Simulation summary

Formula & Symmetry & Case & experiment & Functional & Remark & Result \\
\hline
monoclinic Y6PSb5 & C2/m & - & - & HSE06 hybrid DFT & - & near-Fermi-level density of states (DOS, window half-width ≈ 0.4 eV) 0.103 states/eV per atom \\
monoclinic Fe2Pt5Ni5 & C2/m & neutral vacant Ni site (next to 4 Ni and 8 Pt), supercell size: 36 atoms & - & r2SCAN meta-GGA & - & average outward relaxation of the first-neighbor shell around the defect -0.008 angstrom; displacement d_max of the most displaced host atom 0.032 angstrom \\
B-Ta2O5 & - & Ga substituting for Ta, 12.5% Ga substitution & - & PBEsol+SOC & - & net magnetic moment of the simulation cell (spin only) 2 Bohr magnetons; largest atomic spin magnetic moment 0.636 Bohr magnetons; maximum absolute m_orb over all atomic sites 0.011 Bohr magnetons \\
L12 TiPt3 & Pm-3m & - & - & PBEsol+DMFT & - & largest lasting magnetic moment of any d shell in the paramagnetic regime 0.104 Bohr magnetons; largest instantaneous d-shell moment m_inst 1.554 Bohr magnetons \\
Rh7Pt2 & P-31m & - & - & mBEEF & - & near-Fermi-level density of states (DOS, window half-width ≈ 0.2 eV) 1.391 states/eV per atom \\
orthorhombic ordered Si0.5Ge0.5 & Fmmm & (100) facet, 13.7-Å-thick slab passivated with hydrogen & Si0.5Ge0.5 (alloy, amorphous): optical gap = 1.45 eV (film, hydrogenated a-Si,Ge:H, about 50 at.% Ge, glow discharge, Tauc plot) & HSE06 hybrid DFT & - & theoretical band gap 1.12 eV \\
tetragonal IrCo3Ag3Cu & P-4m2 & neutral Cu on the Ir site, pure-element reservoirs, 32-atom supercell & - & optPBE-vdW & doubtful: it includes the strain energy of another functional's geometry & energy of formation -0.91 eV \\
K2FeRuS6 & R3m & - & - & HSE06 hybrid DFT & doubtful: it includes the strain energy of another functional's geometry & mixing enthalpy with respect to R-3m KRuS3 and R-3m KFeS3 -0.952 meV/atom \\
LaRuSn & - & (001)-cut slab, around 10 Å in thickness, indices relative to the ordered structure's axes, outermost La exchanged for Ce & - & SG4 & - & near-Fermi-level density of states (DOS, window half-width ≈ 0.2 eV) 1.077 states/eV per atom \\
InGa3N2As2 & Cmm2 & Sn substituting for In, 1 in 4 & - & DFT (PBEsol) & - & near-Fermi-level density of states (DOS, window half-width ≈ 0.4 eV) 0.125 states/eV per atom \\
orthorhombic CaPtNiGe2 & F222 & - & - & r2SCAN meta-GGA & - & near-Fermi-level density of states (DOS, window half-width ≈ 0.4 eV) 0.578 states/eV per atom \\
NaAlP2Se6 & - & neutral Al vacancy in a sheet, 40-atom cell & - & r2SCAN+D4 & - & net magnetic moment of the simulation cell (spin only) 3 Bohr magnetons; largest atomic spin magnetic moment 0.199 Bohr magnetons \\
tetragonal LuSc5Ru4Al2 & I4/mmm & - & - & r2SCAN meta-GGA & - & V/N 17.8 Å³ per atom \\
tetragonal BaZn2AsSb & P4/nmm & (100) facet, d_slab = 7.3 Å & - & r2SCAN meta-GGA & - & surface formation energy 0.50 J m⁻² \\
hexagonal WMo2Ru3 & P-6m2 & neutral vacant Mo site, pure-element reservoirs, 54-atom supercell & - & vdW-DF2 & doubtful: it includes the strain energy of another functional's geometry & energy of formation 0.90 eV \\
Y2PdGa & Fm-3m & neutral Pd-on-Ga antisite, 32-atom cell, from the pure elements & - & r2SCAN meta-GGA & - & energy of formation -0.62 eV \\